Computed values

Task: estimate the r²SCAN result for Ag-site Mg in a sheet of AgAuCl₄ (1 in every 6 substituted).
Answer: work function 6.00 eV